First-principles data

At the r2SCAN+U+rVV10 level, RbHg₂TiBr₈ (P1̄) shows a rubidium 4p occupation number per atom of 6.0, a DOS-weighted average of E − E_VBM over occupied Rb 4p states of -9.99 eV, a mercury 5d occupation number per atom of 10, a DOS-weighted average of E − E_VBM over occupied Hg 5d states of -6.40 eV, a titanium 3d occupation number per atom of 2.5 and a DOS-weighted average of E − E_VBM over occupied Ti 3d states of -1.87 eV.
According to r2SCAN, CaPt4Bi (F-43m) has a wavelength of the reflectance dip of 560 nm and a dip reflectance of 44 %.
According to r2SCAN, Y₃PtSn₃ (C2/m) has an atomic volume of 25.2 Å3/atom.
At the r2SCAN level, Hf₂Ni₃As₃ (Pnma) shows a plasma energy of 2.35 eV, a √⟨v_F²⟩ of 2.62 ×10⁵ m/s, a ρ·λ of 24.9 ×10⁻¹⁶ Ω m², a lowest free-carrier plasma energy of 2.18 eV, a largest principal plasma frequency of 2.64 eV and a resistivity–mean free path product along the best axis of 20.2 ×10⁻¹⁶ Ω m².
According to r2SCAN, Ca2Pd2Si (Immm) has a G of 34.2 GPa, a modulus of elasticity of 89.2 GPa, a transverse contraction ratio of 0.30, a ρ of 5.15 g/cm^3, an inverse volume compressibility of 73.6 GPa and a universal anisotropic index of 0.84.
At the r2SCAN level, Ga₈SbAs₇ (F4̄3m) shows an electron band mass of 0.05 mₑ.
At the r2SCAN shifted to the HSE06 gap+SOC level, K₂BaBiH (P4/mmm) shows an index of refraction at 589 nm for light polarized perpendicular to the c-axis of 3.29 and a refractive index along the c axis at 589 nm of 3.00.
According to r2SCAN+rVV10, C₁₇H₁₁NO₄ (P1̄) has an atomic volume of 9.2 Å3/atom.